| Compound | Space group | Case | Theory | Remark | Result |
|---|---|---|---|---|---|
| GaTlPAs | Pmm2, #25 | (001) biaxial strain, ε = -0.75% | DFT-PBE | - | strain energy 0.791 meV atom⁻¹; avg. in-plane stress (+ = tension) -0.645 GPa |
| Sn₂CuAgNi₄ | P4/mmm, #123 | shear strain of +2.25% between the [100] and [001] directions | PET-OMAD-S (machine-learned potential) | - | strain energy 1.982 meV atom⁻¹; τ 2.096 GPa |
| CdAg₂ | I4/mmm, #139 | (001) biaxial strain, ε = +1.5% | vdW-DF-cx | doubtful | strain energy 2.354 meV atom⁻¹ |
| ordered W₀.₇₅Mo₀.₂₅S₂ | P-6m2, #187 | (0001) biaxial strain, ε = -2.25% | GFN1-xTB (tight binding) | - | strain energy 12.79 meV atom⁻¹; avg. in-plane stress (+ = tension) -5.532 GPa |
| PbSnCa₄O₈ | P2/m, #10 | (100) biaxial strain, ε = -1% | DFT-PBE | - | strain energy 2.241 meV atom⁻¹; avg. in-plane stress (+ = tension) -2.343 GPa |
| ordered GaAs₀.₈Sb₀.₂ | R3m, #160 | uniaxial [0001] strain of +2.4% | GFN1-xTB (tight binding) | - | strain energy 3.992 meV atom⁻¹; uniaxial stress (tension positive) 2.129 GPa |
| WS₂ | - | 2D slab, in-plane εxx = εyy = +3% | Stillinger-Weber (force field) | - | strain energy 23.04 meV atom⁻¹; mean in-plane 2D stress (positive = tensile) 4.072 N/m |
| ordered Sn₀.₃Ge₀.₃Si₀.₄ | Imm2, #44 | uniaxial [010] strain of +0.75% | SevenNet-0 (machine-learned potential) | - | strain energy 0.241 meV atom⁻¹; uniaxial stress (tension positive) 0.395 GPa |